{"compound": "NbSn₂Se₆ (niobium tin selenide)", "space_group": "C2/m", "system": "under 0.5 GPa pressure", "method": "r²SCAN+D3(BJ)", "near-Fermi-level density of states (DOS, window half-width ≈ 0.2 eV) [states/eV per atom]": 0.202}
{"compound": "F₆GeRh", "space_group": "R3̄", "method": "DFT (LDA)", "near-Fermi-level density of states (DOS, window half-width ≈ 0.2 eV) [states/eV per atom]": 0.460, "spin polarization near E_F [%]": 97.79, "largest single-site spin moment (m_max) [μB]": 0.769}
{"compound": "CoSn intermetallic", "space_group": "Pm3̄m", "system": "lattice parameters set to CoAl values", "method": "DFT (LDA)", "near-Fermi-level density of states (DOS, window half-width ≈ 0.2 eV) [states/eV per atom]": 0.759, "mean Fermi speed [10⁵ m/s]": 3.757, "modulus of rigidity (Hill average) [GPa]": 121.8, "polycrystalline Young's modulus (Hill) [GPa]": 338.8, "elastic constant C11 [GPa]": 596.7, "elastic constant C12 [GPa]": 474.7}
{"compound": "Ag₃Pd₃Sn₂ intermetallic", "space_group": "R3m", "system": "[0001]–[11̄00] shear strain: +6.75%", "method": "LAK", "near-Fermi-level density of states (DOS, window half-width ≈ 0.2 eV) [states/eV per atom]": 0.328, "E_strained − E_unstrained [meV/atom]": 3.406, "shear stress [GPa]": 1.099}
{"compound": "ZrSi2", "space_group": "Cmcm", "method": "TPSS", "remark": "doubtful: the k-mesh, or the interpolation on it, may be too coarse", "near-Fermi-level density of states (DOS, window half-width ≈ 0.2 eV) [states/eV per atom]": 0.239}
{"compound": "BaLaPd₂P₂ (barium lanthanum palladium phosphide)", "space_group": "P3̄m1", "system": "(0001) in-plane biaxial strain of -1.2%", "method": "vdW-DF-cx", "near-Fermi-level density of states (DOS, window half-width ≈ 0.2 eV) [states/eV per atom]": 0.262}
{"compound": "EuNiPb3", "space_group": "I4mm", "method": "BEEF-vdW", "near-Fermi-level density of states (DOS, window half-width ≈ 0.2 eV) [states/eV per atom]": 0.451, "spin polarization near E_F [%]": 14.25, "largest single-site spin moment (m_max) [μB]": 6.656}
{"compound": "ZrPdGa intermetallic", "space_group": "P6₃/mmc", "method": "hybrid DFT (HSE06)", "near-Fermi-level density of states (DOS, window half-width ≈ 0.2 eV) [states/eV per atom]": 0.452}
{"compound": "Mg₄Au₃Al intermetallic", "space_group": "R3̄m", "method": "MS-PBEl", "near-Fermi-level density of states (DOS, window half-width ≈ 0.2 eV) [states/eV per atom]": 0.271}
{"compound": "marcasite N₂Rh", "system": "+1.6% strain along the [010] axis, no transverse cell relaxation", "method": "r²SCAN-L", "near-Fermi-level density of states (DOS, window half-width ≈ 0.2 eV) [states/eV per atom]": 0.546}
{"compound": "SrMnPb intermetallic", "space_group": "P4/nmm", "method": "DFT (r2SCAN)", "remark": "not the ground state", "near-Fermi-level density of states (DOS, window half-width ≈ 0.2 eV) [states/eV per atom]": 0.547, "spin polarization near E_F [%]": -49.96, "largest single-site spin moment (m_max) [μB]": 4.085}
{"compound": "ZrRhAl₅ intermetallic", "space_group": "P4/mmm", "system": "(100) in-plane biaxial strain of -2.4%", "method": "SCAN", "near-Fermi-level density of states (DOS, window half-width ≈ 0.2 eV) [states/eV per atom]": 0.307}
{"compound": "PdSn intermetallic", "space_group": "Pnma", "system": "-1.6% strain applied along the [010] axis", "method": "SOGGA", "near-Fermi-level density of states (DOS, window half-width ≈ 0.2 eV) [states/eV per atom]": 0.244}
{"compound": "NbNiSi3", "space_group": "Cmmm", "system": "+1.6% uniaxial strain along [001], other dimensions held", "method": "vdW-DF3-opt2", "near-Fermi-level density of states (DOS, window half-width ≈ 0.2 eV) [states/eV per atom]": 0.505}
{"compound": "NbW₄Mo₅ intermetallic", "space_group": "P4/mmm", "system": "+2% strain along the [001] axis, no transverse cell relaxation", "method": "DFT (r2SCAN)", "near-Fermi-level density of states (DOS, window half-width ≈ 0.2 eV) [states/eV per atom]": 0.575, "applied uniaxial stress (σ > 0 for tension) [GPa]": 9.426}
{"compound": "Cd₂NiO₃ (cadmium nickel oxide)", "space_group": "P3̄m1", "method": "DFT (LDA)", "near-Fermi-level density of states (DOS, window half-width ≈ 0.2 eV) [states/eV per atom]": 0.240, "spin polarization near E_F [%]": 32.97, "largest single-site spin moment (m_max) [μB]": 1.442}